Calculations on HgTb [Pm-3m] with r²SCAN (remark: 4f levels left out) yield a calculated bandgap of 0.0 eV. With HSE06, we obtain for KLa(SO4)2·H2O [P3221] a calculated bandgap of 7.7 eV.